With WC, we obtain for tetragonal BaCu3Ga4 (space group P4/mmm, tetragonal) (remark: doubtful: it includes the strain energy of another functional's geometry) an energy of formation of -0.17 eV per atom.

Calculations on cubic Ti3InN4 (space group Pm-3m, cubic) with PET-OMAD-S (machine-learned potential) yield an energy of formation of -1.20 eV per atom.

With LDA, we obtain for orthorhombic B3P2As (space group Cmc21, orthorhombic) (remark: doubtful: it includes the strain energy of another functional's geometry) an energy of formation of -0.29 eV per atom.

With rSCAN, we obtain for cubic LiTlCl3 (space group Fm-3m, cubic) an energy of formation of -1.06 eV per atom.

With GGA-PBEsol, we obtain for AgMn2InTe4 (space group I-42m) (remark: doubtful: it includes the strain energy of another functional's geometry) an energy of formation of -0.04 eV per atom.

With BLYP+D3, we obtain for trigonal Sn2BrI3 (space group P3m1, trigonal) an energy of formation of -1.01 eV per atom.

Calculations on hexagonal NbVW2S4Se4 (space group P-6m2, hexagonal) with LDA (remark: doubtful) yield an energy of formation of -0.88 eV per atom.

With GGA-PBEsol, we obtain for PtNiGe (space group Pm) an energy of formation of -0.37 eV per atom.

With SevenNet-l3i5 (machine-learned potential), we obtain for orthorhombic Ag2CuSb (space group Pmm2, orthorhombic) an energy of formation of 0.08 eV per atom.

With optB88-vdW, we obtain for CdSnTe2 (space group P4mm) an energy of formation of -0.08 eV per atom.

With MACE-MPA-0 (machine-learned potential), we obtain for orthorhombic AgCuO4 (space group Imma, orthorhombic) an energy of formation of 0.01 eV per atom.

Calculations on trigonal MgAl2SiO6 (space group P-3m1, trigonal) with PBE+D3(BJ) yield an energy of formation of -2.72 eV per atom.

With optB86b-vdW, we obtain for CoPd2NiGe4 (space group Pm) (remark: doubtful: it includes the strain energy of another functional's geometry) an energy of formation of -0.33 eV per atom.

Experimentally, WN (δ, WC-type, P-6m2) has a formation enthalpy of -24.5 kJ/mol (298 K). With PET-OMat-S (machine-learned potential), we obtain for hexagonal tungsten mononitride (space group P63/mmc, hexagonal) an energy of formation of 0.01 eV per atom.

Calculations on rhombohedral Cu5S4Se (space group R3m, rhombohedral) with GGA-PBE (remark: doubtful: it includes the strain energy of another functional's geometry) yield an energy of formation of -0.16 eV per atom.

Calculations on rhombohedral Sn3Si4C3Ge4 (space group R3m, rhombohedral) with GGA-PBEsol (remark: doubtful: it includes the strain energy of another functional's geometry) yield an energy of formation of 0.40 eV per atom.

With PET-OMat-S+D3(BJ) (machine-learned potential), we obtain for YAgSe2 (space group P212121) an energy of formation of -1.24 eV per atom.

With MACE-MPA-0 (machine-learned potential), we obtain for trigonal Ti3SSe5 (space group P3m1, trigonal) (remark: doubtful: it includes the strain energy of another functional's geometry) an energy of formation of -1.11 eV per atom.

With LDA, we obtain for CoNi3Si8 (space group P4/mmm) an energy of formation of -0.52 eV per atom.

Calculations on tetragonal Ba2ZrPbO6 (space group P4/mmm, tetragonal) with LDA yield an energy of formation of -2.93 eV per atom.

With GGA-PBEsol, we obtain for rhombohedral Zn5S4Te (space group R3m, rhombohedral) an energy of formation of -0.69 eV per atom.

Calculations on TaRuN2 (space group P3m1) with PET-MAD-S 1.6 (machine-learned potential) yield an energy of formation of -0.41 eV per atom.

Calculations on trigonal AuAlTe2 (space group P-3m1, trigonal) with r2SCAN+rVV10 yield an energy of formation of -0.11 eV per atom.

Calculations on triclinic Zr3Se2S4 (space group P-1, triclinic) with PET-OMAD-S+D3(BJ) (machine-learned potential) yield an energy of formation of -1.57 eV per atom.